Computed values

Se1 Te1 Zn2 (I4̄2d) by PBEsol+D3 → calculated electronic band gap 1.31 eV; vs measured: ZnSe0.5Te0.5 (alloy, F-43m): band gap 2.3 eV
BaIn2 (Imma), -0.75% biaxial strain in the (001) plane by r²SCAN → lowest zone-center optical phonon frequency (negative if imaginary) 62.32 1/cm
Zr3Ti3Ge2Si (P-62m) by rMS-RPBEl → mean density of states in a window of roughly ±0.4 eV centred on E_F 0.699 states/eV per atom
Au3 Ru1 (Cmmm) by HSE06 → mean density of states in a window of roughly ±0.2 eV centred on E_F 0.289 states/eV per atom, ⟨v_F⟩ 6.901 10⁵ m/s, Voigt–Reuss–Hill shear modulus 61.40 GPa, polycrystalline Young's modulus (Hill) 166.0 GPa, VRH Poisson's ratio 0.352, longitudinal acoustic velocity (polycrystalline average) 3.922 km/s
Be1 Hg1 S3 Te2 Zn3 (Cm) by PBEsol → harmonic average of the effective mass of holes over crystal directions 0.378 mₑ, Voigt–Reuss–Hill shear modulus 28.42 GPa, polycrystalline Young's modulus (Hill) 74.18 GPa, VRH Poisson's ratio 0.305, longitudinal acoustic velocity (polycrystalline average) 4.239 km/s
Mg1 S2 Te4 Zn5 (Cm) by PBEsol+U (remark: doubtful: it includes the strain energy of another functional's geometry) → ΔH_mix relative to Zn₃STe₂ (Imm2) and Mg₃STe₂ (Imm2) -8.267 meV per atom
C6 Cs2 N6 Os1 Zn1 (Fm3̄m) by MACE-MPA-0 (machine-learned potential) → longitudinal acoustic velocity (polycrystalline average) 4.470 km/s, polycrystalline shear wave velocity 1.550 km/s, θ_D from the mean sound velocity 194.5 K
Sc2AgGa3 (P3m1) by HSE06 → mean density of states in a window of roughly ±0.2 eV centred on E_F 0.207 states/eV per atom
Cd1 Cs1 Na1 S4 Sn1 (I4̄) by PBEsol → harmonic average of the effective mass of holes over crystal directions 0.953 mₑ, Voigt–Reuss–Hill shear modulus 11.58 GPa, polycrystalline Young's modulus (Hill) 30.46 GPa, elastic stiffness coefficient c11 57.59 GPa, elastic stiffness coefficient c12 28.60 GPa
In1 Mg5 Zn1 (P4/mmm) by r²SCAN → cell volume per atom 22.1 Å3/atom
Ac1 K2 La1 Se4 (P2/m) by HSE06 (remark: doubtful) → electron effective mass 0.57 mₑ
antiperovskite Ca₃SnO, (110) biaxial strain, ε_∥ = +2.25%, ε_⊥ = 0 by r²SCAN (remark: without LO-TO splitting) → ω_max(Γ) 282 1/cm
Mo1 S2 Te2 Ti1 (P3m1) by LDA → mean density of states in a window of roughly ±0.2 eV centred on E_F 0.403 states/eV per atom
O3 Sr1 Zr1 (R3c) by PBEsol → calculated smallest direct gap 3.720 eV
Cu3 In1 Y2 (P4mm), in the Y₂AgCu₃ lattice by mBEEF → mean density of states in a window of roughly ±0.2 eV centred on E_F 0.451 states/eV per atom
Cu1 Sn1 Sr1 (P6₃/mmc), in the SrCuGe lattice by PBEsol → calculated electronic band gap 0.00 eV
Mg1 O1 (P4₂/mnm), -0.5% uniaxial deformation along [110] by r²SCAN → average lateral strain 0.114 %
Sr2O5I (C2) by SevenNet-0 (machine-learned potential) → bulk modulus B_0 59 GPa
B4 Ga1 Mo1 (Immm) by BEEF-vdW → cell volume per atom 9.1 Å3/atom
Al1 Fe3 (Fm3̄m), under biaxial strain of +1.2% in the (111) plane by PBEsol → calculated electronic band gap 0.00 eV; vs measured: unstrained Al1 Fe3 (Fm-3m): band gap 0 eV (metallic, no gap)
Cd1 Se2 Te2 Zn3 (Cm), (001) biaxial strain, ε_∥ = +3.6%, ε_⊥ = 0 by Stillinger-Weber (force field) → elastic strain energy 29.08 meV per atom, average in-plane normal stress (+ tensile, − compressive) 4.502 GPa
Heusler MnFe₂Si, under biaxial strain of -1.6% in the (110) plane by LDA → mean density of states in a window of roughly ±0.2 eV centred on E_F 0.991 states/eV per atom, ⟨v_F⟩ 1.363 10⁵ m/s, spin polarisation of the electronic states near the Fermi level 95.50 %, largest on-site spin moment 2.238 μ_B
Al2 P1 Sb1 (R3m), (0001) biaxial strain, ε_∥ = +2.4%, ε_⊥ = 0 by r²SCAN → ⟨d_NN⟩ 2.483 Å, minimum first-shell coordination distance d_min of Sb 2.631 Å, largest Sb–ligand distance in the first coordination shell 2.685 Å
Au2 Ca1 Ga2 Sc1 (P3̄m1), external pressure of 2 GPa by PBEsol → lowest zone-center optical phonon frequency (negative if imaginary) 69.96 1/cm
Ru2W2CN (I-4m2) by LDA → mean density of states in a window of roughly ±0.2 eV centred on E_F 0.869 states/eV per atom
Si2 Ta2 Ti1 Zr1 (P4mm) by HSE06 → cell volume per atom 17.3 Å3/atom
Pd2 Y3 Zn1 (P4/mmm) by PBEsol+DMFT → largest long-lived d-shell local moment in the paramagnetic state 0.000 μ_B, highest instantaneous on-site magnetic moment of the d electrons 0.737 μ_B, effective mass enhancement 1.005
Ag1 C1 Cu1 Y2 (P4/mmm) by r²SCAN → mean density of states in a window of roughly ±0.2 eV centred on E_F 0.691 states/eV per atom
Cu1 Mg2 Zr1 (I4/mmm) by r²SCAN → calculated electronic band gap 0.00 eV
Ba3Ca4O7 (Immm) by SevenNet-0 (machine-learned potential) → lowest zone-center optical phonon frequency (negative if imaginary) -127.5 1/cm
Cu1 V7 (Im3̄m) by r²SCAN → volumetric mass density 6.723 g cm⁻³, ⟨d_NN⟩ 2.564 Å, unit-cell edge length a 5.921 Å, average Cu-site bond length (8 nearest neighbors) 2.564 Å
Cs2ThCl4IBr (Cm) by PET-OMat-S (machine-learned potential) → cell volume per atom 40.9 Å3/atom